DFT results

BaSrPb<sub>2</sub>O<sub>6</sub> (P4/mmm) was studied in PBEsol, where its energy of formation equals -1.74 eV per atom. Within PBE+U, RbK3VO4 (P-1) is found to have an energy of formation of -2.01 eV per atom. Within PET-MAD-S 1.6 (machine-learned potential), CsLuS<sub>2</sub> (R-3m) is found to have an energy of formation of -2.13 eV per atom. Within PBE+D3(BJ), gamma-CuI (F-43m) is found to have an energy of formation of -0.29 eV per atom. In experiments on CuI (F-43m), the formation enthalpy is -16.9 kcal/mol (from solid iodine). GaAlSb<sub>2</sub> (Cm) was studied in LDA, where its energy of formation equals -0.16 eV per atom. Within vdW-DF-C09, La<sub>2</sub>Ag<sub>3</sub>Pd<sub>3</sub>Al<sub>4</sub> (Amm2) is found to have an energy of formation of -0.59 eV per atom. Sr2ZrSnO6 (P4/m) was studied in PBEsol, where its energy of formation equals -2.88 eV per atom. Within PET-MAD-S 1.6 (machine-learned potential), CuZnGaSb<sub>2</sub> (Pmmm) is found to have an energy of formation of 0.22 eV per atom. Within r2SCAN, W<sub>3</sub>ReO<sub>12</sub> (Pmm2) is found to have an energy of formation of -2.15 eV per atom. Within r2SCAN, Hf<sub>2</sub>TiO<sub>6</sub> (P-3m1) is found to have an energy of formation of -3.58 eV per atom. InGa<sub>3</sub>Al<sub>2</sub>Sb<sub>6</sub> (P3m1) was studied in WC, where its energy of formation equals -0.10 eV per atom. CuInSn2O6 (Amm2) was studied in LDA, where its energy of formation equals -1.18 eV per atom. KLiTaNbO<sub>6</sub> (C2) was studied in MACE-MPA-0 (machine-learned potential), where its energy of formation equals -2.67 eV per atom. Hf<sub>3</sub>MoN<sub>4</sub> (Imm2) was studied in r2SCAN, where its energy of formation equals -1.55 eV per atom. Within MACE-MPA-0+D3(BJ) (machine-learned potential), Ba<sub>2</sub>SI<sub>2</sub> (Ibam) is found to have an energy of formation of -2.09 eV per atom. Within PBEsol, IrCu (Pm-3m) is found to have an energy of formation of 0.32 eV per atom.